Simulation summary

Compound & Space group & Method & Result \\
\hline
ScRhPdSn & F-43m & DFT-r2SCAN & ε$_2$^inter(0.5 eV) 26; ε$_2$^inter(0.75 eV) 16; ε$_2$^inter(1 eV) 17; ε$_2$^inter(1.25 eV) 12; ε$_2$^inter(1.5 eV) 13; ε$_2$^inter(2 eV) 9.1 \\
Y$_3$Ni$_2$Pd & P4/mmm & DFT-r2SCAN & ε$_2$^inter(3 eV) 7.7; ε$_2$^inter(5 eV) 10 \\
Mg$_6$AgIn$_5$ & Cmmm & DFT-r2SCAN & ε$_2$^inter(3 eV) 6.3; ε$_2$^inter(5 eV) 1.5 \\
MgGa$_6$ & P4/nbm & DFT-r2SCAN & ε$_2$^inter(3 eV) 16; ε$_2$^inter(5 eV) 3.0 \\
Ca3Ni4Ga2 & C2/m & DFT-r2SCAN & ε$_2$^inter(0.5 eV) 67; ε$_2$^inter(0.75 eV) 44; ε$_2$^inter(1 eV) 21; ε$_2$^inter(1.25 eV) 16; ε$_2$^inter(1.5 eV) 16; ε$_2$^inter(2 eV) 13 \\
Y3Sc4Pd4 & Immm & DFT-r2SCAN & ε$_2$^inter(0.5 eV) 63; ε$_2$^inter(0.75 eV) 35; ε$_2$^inter(1 eV) 28; ε$_2$^inter(1.25 eV) 26; ε$_2$^inter(1.5 eV) 22; ε$_2$^inter(2 eV) 15 \\
Tm$_5$Ru$_2$ & C2/c & DFT-r2SCAN & ε$_2$^inter(3 eV) 17; ε$_2$^inter(5 eV) 5.7 \\
Zr3Ni2RhGa3 & P-62m & DFT-r2SCAN & ε$_2$^inter(0.5 eV) 48; ε$_2$^inter(0.75 eV) 29; ε$_2$^inter(1 eV) 15; ε$_2$^inter(1.25 eV) 18; ε$_2$^inter(1.5 eV) 23; ε$_2$^inter(2 eV) 23 \\
Mg$_2$Pd$_3$Ag$_2$ & R$\bar{3}$m & DFT-r2SCAN & ε$_2$^inter(0.5 eV) 97; ε$_2$^inter(0.75 eV) 37; ε$_2$^inter(1 eV) 22; ε$_2$^inter(1.25 eV) 16; ε$_2$^inter(1.5 eV) 14; ε$_2$^inter(2 eV) 11 \\
YPdSn$_2$ & P4/nmm & DFT-r2SCAN & ε$_2$^inter(3 eV) 14; ε$_2$^inter(5 eV) 9.6 \\
Cu$_6$AuZn$_{12}$ & R$\bar{3}$ & DFT-r2SCAN & ε$_2$^inter(3 eV) 10; ε$_2$^inter(5 eV) 5.5 \\
Ti3Zn2 & I4/mmm & DFT-r2SCAN & ε$_2$^inter(3 eV) 14; ε$_2$^inter(5 eV) 6.0 \\
Ba3ScTi2O9 & P-3m1 & DFT-r2SCAN & ε$_2$^inter(0.5 eV) 4.5; ε$_2$^inter(0.75 eV) 1.2; ε$_2$^inter(1 eV) 0.49; ε$_2$^inter(1.25 eV) 0.10; ε$_2$^inter(1.5 eV) 0.04; ε$_2$^inter(2 eV) 0.07 \\
CaZn$_6$Al & P4/mmm & DFT-r2SCAN & ε$_2$^inter(0.5 eV) 89; ε$_2$^inter(0.75 eV) 55; ε$_2$^inter(1 eV) 38; ε$_2$^inter(1.25 eV) 29; ε$_2$^inter(1.5 eV) 23; ε$_2$^inter(2 eV) 16 \\
Ag3Sc3TiTe8 & R-3m & r2SCAN+rVV10 & ε$_2$^inter(0.5 eV) 5.8; ε$_2$^inter(0.75 eV) 4.6; ε$_2$^inter(1 eV) 6.1; ε$_2$^inter(1.25 eV) 9.8; ε$_2$^inter(1.5 eV) 10; ε$_2$^inter(2 eV) 7.8 \\
BaSrCaAu$_2$ & C2/m & DFT-r2SCAN & ε$_2$^inter(3 eV) 1.6; ε$_2$^inter(5 eV) 4.2 \\
Ca$_2$AgAu$_4$Si$_3$ & P$\bar{4}$m2 & DFT-r2SCAN & ε$_2$^inter(0.5 eV) 63; ε$_2$^inter(0.75 eV) 32; ε$_2$^inter(1 eV) 20; ε$_2$^inter(1.25 eV) 17; ε$_2$^inter(1.5 eV) 14; ε$_2$^inter(2 eV) 13 \\
Ca$_8$MgPd$_2$ & C2/m & DFT-r2SCAN & ε$_2$^inter(0.5 eV) 86; ε$_2$^inter(0.75 eV) 51; ε$_2$^inter(1 eV) 31; ε$_2$^inter(1.25 eV) 18; ε$_2$^inter(1.5 eV) 12; ε$_2$^inter(2 eV) 5.6 \\
Ti2PtC & R-3m & DFT-r2SCAN & ε$_2$^inter(0.5 eV) 56; ε$_2$^inter(0.75 eV) 50; ε$_2$^inter(1 eV) 47; ε$_2$^inter(1.25 eV) 26; ε$_2$^inter(1.5 eV) 19; ε$_2$^inter(2 eV) 11 \\
La$_4$Bi$_2$PN$_2$ & C2/m & r2SCAN+rVV10 & ε$_2$^inter(0.5 eV) 3.6; ε$_2$^inter(0.75 eV) 4.4; ε$_2$^inter(1 eV) 4.1; ε$_2$^inter(1.25 eV) 4.7; ε$_2$^inter(1.5 eV) 4.0; ε$_2$^inter(2 eV) 4.2 \\
AuSn$_3$Se$_2$ & I4/mmm & r2SCAN+rVV10 & ε$_2$^inter(0.5 eV) 27; ε$_2$^inter(0.75 eV) 30; ε$_2$^inter(1 eV) 30; ε$_2$^inter(1.25 eV) 31; ε$_2$^inter(1.5 eV) 30; ε$_2$^inter(2 eV) 29 \\
Sr2Au3Ga4Sb & P-4m2 & DFT-r2SCAN & ε$_2$^inter(0.5 eV) 65; ε$_2$^inter(0.75 eV) 66; ε$_2$^inter(1 eV) 51; ε$_2$^inter(1.25 eV) 30; ε$_2$^inter(1.5 eV) 22; ε$_2$^inter(2 eV) 17 \\
BaMg2AgSi & I4mm & DFT-r2SCAN & ε$_2$^inter(3 eV) 11; ε$_2$^inter(5 eV) 4.7 \\
MoPt$_2$Au & P4/mmm & DFT-r2SCAN & ε$_2$^inter(0.5 eV) 86; ε$_2$^inter(0.75 eV) 59; ε$_2$^inter(1 eV) 49; ε$_2$^inter(1.25 eV) 34; ε$_2$^inter(1.5 eV) 30; ε$_2$^inter(2 eV) 27 \\